Calculated properties

SnLi8GeO8 (Amm2) (shear strain of +3% between the [010] and [001] directions) was studied in mBJ, where its directional harmonic mean hole mass ⟨1/m_h*⟩⁻¹ equals 1.978 m_0. Within PBEsol, Zn3BeS4 (P-43m) is found to have a directional harmonic mean hole mass ⟨1/m_h*⟩⁻¹ of 0.453 m_0, a VRH shear modulus G of 40.47 GPa, a Young's modulus E in the Hill approximation of 104.5 GPa, a c11 of 118.1 GPa and a c12 of 65.88 GPa.